Compound  Symmetry  System  Theory  Remark  Result
amorphous SiO₂ with 4.1 OH per 100 Å² of surface  -  reaction O-H* + MoO2Cl2 → O-MoO2Cl* + HCl at a full inhibitor layer of tris(dimethylamino)(methyl)silane (bound by SiMe(NMe2)3 + H* → SiC5H15N2* + C2H7N; 1.4 per nm²), surface cell area 1.45 nm², p = 10 Pa  transition-state theory on optB88-vdW//r²SCAN+rVV10  not checked against measurements; one patch of a glass that a learned potential made; the slab has a lower form; with estimated vibrations  log10 of the net rate per site in s⁻¹, ignoring competing reactions (250 °C) -0.7; log10 of the net rate per site in s⁻¹, ignoring competing reactions (400 °C) -0.9; log10 of the net rate per site in s⁻¹, ignoring competing reactions (550 °C) -0.9
the aqueous cleavage of the Ge-O bond of GeH2(GeH3)-OH (a cluster model of germanium) by H3PO4  -  3 further explicit waters, etchant at 1 mol/L, associative path  B3LYP-D4/C-PCM  this method missed its lab check  Gibbs energy rise at 25 °C (between the two points that set ωB97M-V's barrier) 46.9 kJ/mol
BBB adsorbed on Si-terminated t-WSi₂(112)  -  -  rev-vdW-DF2  this method missed its lab check  formation energy (against BH3(g) and H2(g)) -1.98 eV
tetragonal rutile tin dioxide  -  Pt replacing Sn, uncharged defects at 1E20/cm3, mean over crystal directions  HSE06 (partly with r²SCAN force constants) + T-matrix and Boltzmann transport  the same calculation in r2SCAN missed its lab check  lattice thermal conductivity at 200 K 68.1 W/(m K); lattice thermal conductivity at 400 K 31.0 W/(m K); lattice thermal conductivity at 600 K 20.0 W/(m K)
amorphous HfO₂/monolayer WSe₂ stack  -  Hf atom (bonded to 1 F at 1.91 Å and 7 O at 2.06 to 2.66 Å; bonded to the added F; 2.7 Å into the amorphous HfO2 from the interface) at an O dangling bond (backed by one Hf) with F in place of the O (charge 0; 1.3 Å into the amorphous HfO2 from the interface) in a stack  HSE06 on HSE06+D3(BJ) geometries  one small model of the interface  intrinsic-atomic-orbital (IAO) charge of Hf (ground state) 1.64 e
the reaction CH2N* → CH2* + N* on Ru(10-15)  -  -  optB88-vdW//rev-vdW-DF2  the same calculation in rev-vdW-DF2 missed its lab check  activation barrier from the adsorbed reactant 0.89 eV
HCN* → CN* + H* on the Si-terminated C54-TiSi₂(111) surface  -  -  RPBE//rev-vdW-DF2  not checked against measurements; the surface itself rearranges  reaction energy (each species adsorbed separately) 0.55 eV
surface step RuF₂* + H* ⟶ RuF* + HF* on RuAl(100) terminated by Al  -  -  r²SCAN+rVV10//rev-vdW-DF2  this method puts whole depositions too far uphill  reaction energy (each species adsorbed separately) 1.77 eV
Se-site P in free-standing 1T-ZrSe₂ single layer  -  -  HSE06  depends on the cell's size; a lower bound, as the guest's own compounds aren't counted; not checked against measurements  formation energy when neutral (Zr-rich, with P from black P) 0.06 eV; formation energy when neutral (Se-rich, with P from black P) 2.41 eV
monoclinic HfO2  P21/c  Cr on Hf's site, in its lowest form at each charge  HSE06  the supercell may bias an open shell's anisotropy; not checked against measurements  transition level above the valence band top at a hydrostatic volume change of -1.5% (0/-1) 1.523 eV; transition level above the valence band top at a hydrostatic volume change of +1.5% (0/-1) 1.451 eV; transition level above the valence band top at -2% biaxial strain in the (001) plane (0/-1) 1.755 eV; transition level above the valence band top at +2% biaxial strain in the (001) plane (0/-1) 1.317 eV; transition level above the valence band top at -1% strain under uniaxial stress along [100] (0/-1) 1.537 eV; transition level above the valence band top at +1% strain under uniaxial stress along [100] (0/-1) 1.421 eV
reaction AlCpCl2* → AlCl2* + (Cp)* on Al-terminated γ-TiAl(110)  -  -  r²SCAN+rVV10//rev-vdW-DF2  this method puts whole depositions too far uphill; the slab's lower magnetic state isn't used  reaction energy (each species adsorbed separately) 0.21 eV
GaAl₇N₈  Cm  Mg replacing Al, alloy with ordered site occupancy, 2a crystallographic site with 4 adjacent nitrogen atoms, 1.90 Å away on average  HSE06  not checked against measurements  emission width at 300 K (electron capture at charge 0) 0.56 eV
low-density a-InGaZnO₄ (ρ = 4.75 g/cm³)  -  O atom (bonded to 2 In and 2 Zn; 3.98 Å from the defect) at interstitial H (charge -1; as H on metal; nearest metals In at 1.9 Å, In at 2.1 Å, In at 2.8 Å, In at 2.8 Å and Zn at 2.9 Å)  HSE06 on r²SCAN geometries  such values missed their lab check; a learned potential made the glass; the structure isn't a minimum in HSE06; usually not the lowest form at this charge  quadrupole coupling C_Q of ¹⁷O 2.97 MHz
CHCHO* → HCO* + CH* on W(110)  -  -  harmonic transition-state theory on optB88-vdW//rev-vdW-DF2  the same calculation in rev-vdW-DF2 missed its lab check on barriers  log10 of the forward rate constant in s⁻¹ (200 °C) 6.9; log10 of the forward rate constant in s⁻¹ (300 °C) 8.0; log10 of the forward rate constant in s⁻¹ (400 °C) 8.7; log10 of the backward rate constant in s⁻¹ (300 °C, per site at unit coverages) -0.3
a-Al₂O₃ functionalized with OH at 7.2 groups/nm²  -  surface O atom (bonded to 3 Al; accepting an H bond from O; 2.9 Å below the adsorbate-free surface's top heavy atom) beside intact adsorbed BCl3, surface coverage 0.90 nm⁻²  r²SCAN on r²SCAN+rVV10 geometries  one small patch, and a learned potential made the glass; the surface is metastable, as it has a lower form; a bond of the surface opens  Bader charge of O (ground state) -1.64 e; Bader charge of O (with the core hole, counting its charge) -0.94 e
aqueous cleavage of the Si-Si bond of SiF-Si across the dimer of a nine-atom cage cut from Si(100) and capped with H (a cluster model of silicon) by HF  -  with 3 extra explicit water molecules and 1 M etchant, via an associative route  ωB97M-V/SMD//B3LYP-D4  this method missed its lab check  electronic energy of the product complex relative to the separated reactants -126.0 kJ/mol
clean Si0.5Ge0.5(001)-2×1  -  band of the antisymmetric Ge-H stretch of GeH3 bonded to Si (one mode per cell) at the reacting site after the step GeH4(g) → GeH3* + H* (at the two atoms of one dimer (bare Si and bare Si)), 2.5 nm² cell  rev-vdW-DF2  not checked against measurements; the product may have lower forms  infrared intensity (per cell, field normal to the surface) 1.6 km/mol
intermediate of the gas-phase oxidative addition Cu(hfac) + Si2H6 → Cu(SiH3)2(hfac)  -  singlet, with both the old and the new bonds; hfac: hexafluoroacetylacetonate  PW6B95-D3(BJ)//ωB97X-D3(BJ)  not checked against measurements  enthalpy at 298 K relative to the separated reactants -98.3 kJ/mol
gaseous GaMeI2  -  name: diiodo(methyl)gallium  r²SCAN-D4//ωB97X-D3(BJ)  not checked against measurements  adiabatic ionization energy 8.83 eV; adiabatic electron affinity 1.54 eV
bare TiN (100) substrate  -  surface Ti atom (bonded to 5 N, and to Xe of the adsorbate; 0.1 Å below the adsorbate-free surface's top heavy atom) beside reacted XeF2 (split into Xe (on Ti) and 2 × F (on Ti)), surface coverage 0.86 nm⁻²  PBEsol ΔSCF on r²SCAN+rVV10 geometries  its lab check passed, but had no case like this; other products may be lower  core-level Ti 2p3/2 binding-energy shift (relative to the substrate's own line) 0.05 eV
Y-doped polar orthorhombic (Pca2_1) ZrO₂ with Y on 6.25% of cation sites, compensating vacancies on 1.56% and uncompensated vacancies on 3.12% of the O sites  -  cell and ions relaxed to zero stress, single Zr₃₀Y₂O₆₁ SQS cell  LDA  not checked against measurements  lattice constant a 5.208 Å; lattice constant b 5.024 Å; lattice constant c 5.046 Å
an isolated pair of neutral Ca and Cs atoms  -  lowest electronic state found, spin-unrestricted  scalar-relativistic r²SCAN  -  net number of unpaired spins (0.25 Å apart) 1; net number of unpaired spins (0.35 Å apart) 3; net number of unpaired spins (0.4 Å apart) 1; net number of unpaired spins (0.45 Å apart) 1; net number of unpaired spins (0.5 Å apart) 1; net number of unpaired spins (0.6 Å apart) 1
Co2/H-Si(111), with one H on every top Si atom  -  putative ground state, reactive adsorption included  r²SCAN+rVV10  this method missed its lab check; it reacts with the surface, and a lower structure may well be missing; the reference is hcp Co, though this method puts fcc lower  energy per atom relative to the bulk metal 1.75 eV
Al₇BN₈  Cm  Zn interstitial defect, chemically ordered alloy, growth conditions giving the lowest formation energy, Δμ(Zn) = 0 eV with respect to elemental Zn  r²SCAN with HSE06 band edges  a lower state may be missing; not checked against measurements  formation energy with Fermi level at valence band top (charge +2) -1.64 eV; formation energy with Fermi level at valence band top (charge 0) 4.63 eV; formation energy with Fermi level in mid gap 3.44 eV
amorphous Ga₂O₃  -  O atom (bonded to 3 Ga at 1.81 to 1.92 Å), defect-free, melt-quenched sample 3  HSE06 on r²SCAN geometries  such values missed their lab check; a learned potential made the glass  quadrupole coupling C_Q of ¹⁷O 4.55 MHz
amorphous gallium zinc oxide (1:1 Ga:Zn) with one O replaced by F  -  relative to half a molecule each of F₂ and O₂, electron chemical potential at the CBM, O site with original nearest neighbours Ga at 1.83, 1.88 Å and Zn at 1.99 Å  HSE06  a learned potential made the glass; not checked against measurements; one site in one model  formation energy (charge +1) 0.33 eV
gaseous Sn(NCO)4  -  -  PBE0-D3(BJ)  -  dipole moment 0.53 D; HOMO energy -9.36 eV; calculated HOMO-LUMO gap 6.92 eV; zero-point energy 140.8 kJ/mol; standard entropy at 298 K 539 J/(mol K); harmonic wavenumber of the strongest infrared band 2338 cm-1
Rb₂Zn₅Sb₄  Cmcm  crystal structure from r2SCAN, cell edges b, a, c in order of increasing length  LAK + Boltzmann transport with a constant relaxation time  the same calculation in r2SCAN missed its lab check on Hall coefficients for a constant mean free path; without dispersion, so weakly bound layers or chains may lie too far apart; its Fermi surface is small, so slight doping could change this greatly; it has a gap, or nearly one, in some functional, so may be no metal; a component's sign depends on the scattering that is assumed; so anisotropic that a polycrystal's value can lie far from the mean  ordinary weak-field Hall coefficient at 295 K (negative if electron-like) (field along a) -4980 ×10⁻¹⁰ m³/C; ordinary weak-field Hall coefficient at 295 K (negative if electron-like) (field along b) -3640 ×10⁻¹⁰ m³/C; ordinary weak-field Hall coefficient at 295 K (negative if electron-like) (field along c) -3200 ×10⁻¹⁰ m³/C; ordinary weak-field Hall coefficient at 295 K (negative if electron-like) (averaged over directions) -3940 ×10⁻¹⁰ m³/C
amorphous In-Zn oxide (In:Zn = 1:3)  -  Zn atom (bonded to 4 O; 3.70 Å from the defect) at an O vacancy (charge 0; the missing O was bonded to 2 In and 1 Zn; nearest metals Zn at 1.6 Å, In at 1.9 Å, In at 2.3 Å, Zn at 2.7 Å and Zn at 3.1 Å)  r²SCAN  such values missed their lab check; a learned potential made the glass; it may ionize in a larger cell; the sign means little, as η is near 1  quadrupole coupling C_Q of ⁶⁷Zn -14.0 MHz; field-gradient asymmetry η 0.99
vapor-phase elimination of atomic F from CF₃CHFCHF₂ to give CF₃CHFCHF  -  parent molecule: 1,1,1,2,3,3-hexafluoropropane  r²SCAN-D4//ωB97X-D3(BJ)  not checked against measurements  bond dissociation energy at 0 K 4.81 eV
amorphous Si3N4 with 4.3 NH2 and 4.3 NH per nm²  -  reaction NH2* + MeSO3H → O3SMe* + NH3 (MeSO3H = methanesulfonic acid), 1.16 nm² cell, gas at 10 Pa  transition-state theory on ωB97M-V//r²SCAN+rVV10  r2SCAN+rVV10 missed its lab check on sticking probabilities; its edge-sharing tetrahedra may be unusually reactive; one patch of a glass that a learned potential made; the slab has a lower form  Arrhenius activation energy of the reaction from the adsorbed state (250 °C) 0.47 eV; log10 of the rate constant of the reaction from the adsorbed state in s⁻¹ (250 °C) 7.7; log10 of the reverse rate constant in s⁻¹ (250 °C) 3.1; log10 of the reaction probability per collision (250 °C) -0.5
gaseous InMe2(OiPr)⁻  -  doublet, anion of: isopropoxodimethylindium  ωB97X-D3(BJ)  -  Hirshfeld charge on the In atom 0.19 e; least positive Hirshfeld charge on one methyl ligand -0.34 e; most positive Hirshfeld charge on one methyl ligand -0.33 e; Hirshfeld charge on the isopropoxo ligand -0.52 e; Hirshfeld spin population on the In atom 0.71; Hirshfeld spin population on each methyl ligand 0.11